1. trigonal Au7Ag2 [P-31m]: HSE06 calculated band-gap energy 0.00 eV
2. rock salt aluminium nitride, under uniaxial strain of +1.5% in the [001] direction, other dimensions fixed: TASK calculated band-gap energy 6.51 eV [experimental value: unstrained AlN (hexagonal): band gap = 6.2 eV (300 K, direct)]
3. rhombohedral CS14 [R-3m], ε_biax = +3% in the (0001) plane, all other strains zero: M06-2X calculated band-gap energy 5.98 eV
4. trigonal Hf4S6SeTe [P3m1]: HSE06 calculated band-gap energy 0.00 eV
5. trigonal CoAuCuIn3 [P-3m1]: PBEsol calculated band-gap energy 0.00 eV
6. Mg2Cd2HgTe5 [Cm], -1% biaxial strain in the (001) plane: HSE06 calculated band-gap energy 1.75 eV
7. rhombohedral GaSb4P2As3 [R3m]: SCAN calculated band-gap energy 0.00 eV
8. β-cristobalite silicon(IV) oxide [I-42d], ε_biax = +2.4% in the (100) plane, all other strains zero: DD-r2SCANH calculated band-gap energy 10.36 eV [experimental value: unstrained SiO2 (phase not stated): band gap = 9.0 eV (300 K)]